Calculated properties

Crystal; Space group; Theory; Shear modulus μ [GPa]; E [GPa]
silver difluoride; I4/mcm; r²SCAN; 18; 50